## SrMo2O4 (space group I41/amd)
r2SCAN meta-GGA results
formation enthalpy: -2.13 eV/atom

## ScSbTe (space group P4/nmm)
SOGGA results
formation enthalpy: -0.83 eV/atom

## Ti₄C₂GeZn (space group P6̄m2)
r2SCAN meta-GGA results
formation enthalpy: -0.80 eV/atom

## MoPAs (space group C2/m)
r2SCAN+SOC results
formation enthalpy: -0.40 eV/atom

## Fe4AsP3Te4 (space group P1)
r2SCAN meta-GGA results
formation enthalpy: -0.19 eV/atom

## ordered AlGeSe₁.₅S₀.₅ (space group Fmm2)
OFR2 results
formation enthalpy: -0.53 eV/atom

## Co5Al3 (space group Im-3m)
HSE06 hybrid DFT results
formation enthalpy: -0.45 eV/atom

## Fe2GaGe (space group Fm-3m)
PET-OMat-S (machine-learned potential) results
formation enthalpy: -0.03 eV/atom

## GaTlCu₂Se₄ (space group I4̄2m)
N12 results
formation enthalpy: -0.31 eV/atom

## Li₂RbSb (space group Amm2)
HSE06 hybrid DFT results
formation enthalpy: -0.61 eV/atom

## PtCu₂Ni₃ (space group C2/m)
SevenNet-0 (machine-learned potential) results
formation enthalpy: -0.03 eV/atom

## Ga₂Al₄Ca₃ (space group P6̄2m)
SCAN+rVV10 results
formation enthalpy: -0.39 eV/atom

## ordered BiSeI₀.₇₅Br₀.₂₅ (space group Cm)
r2SCAN+D3(BJ) results
formation enthalpy: -0.63 eV/atom

## Rh₂WMg (space group P4/mmm)
PET-OMat-S (machine-learned potential) results
formation enthalpy: -0.34 eV/atom

## SrCoCu2O4 (space group P4/mmm)
HSE06 hybrid DFT results
formation enthalpy: -1.26 eV/atom

## Rh₅Ti₃ (space group P4/mmm)
r2SCAN+SOC results
remark: doubtful: it includes the strain energy of another functional's geometry
formation enthalpy: -0.69 eV/atom

## Al₃In₃As₂Sb₄ (space group P3m1)
DFT-LDA results
formation enthalpy: -0.18 eV/atom

## TiHfWO₆ (space group P312)
rMS-RPBEl results
formation enthalpy: -2.44 eV/atom

## H₂P₂ZrO₆ (space group P3̄m1)
r2SCAN+D3(BJ) results
formation enthalpy: -2.32 eV/atom

## ZrKCs₂OH₅ (space group I4mm)
DFT (PBEsol) results
formation enthalpy: -0.68 eV/atom

## ZnAsTe (space group Pmn2₁)
HSE06 hybrid DFT results
remark: doubtful: it includes the strain energy of another functional's geometry
formation enthalpy: -0.05 eV/atom

## TaNb₂C₃ (space group Immm)
HSE06 hybrid DFT results
formation enthalpy: -0.71 eV/atom

## V₃NbTi₂N₆ (space group R3)
vdW-DF-cx results
remark: doubtful: it includes the strain energy of another functional's geometry
formation enthalpy: -1.36 eV/atom

## Ga₂CuAuTeSe₃ (space group Cm)
r2SCAN+SOC results
formation enthalpy: -0.40 eV/atom